Simulation summary

formula & symmetry & method & formation enthalpy [eV atom⁻¹] \\
\hline
Lu3NbO7 & C2221, no. 20 & r2SCAN & -3.59 \\
BaAl3Ge & P4/mmm & r2SCAN & -0.34 \\
KLi2NbS4 & I-42m, no. 121 & HSEsol & -1.28 \\
Si20S39 & P1 & r2SCAN+rVV10 & -0.70 \\